First-principles data

BeF2 (Fm-3m) | HSE06@PBE | calculated minimum vertical band gap 9.847 eV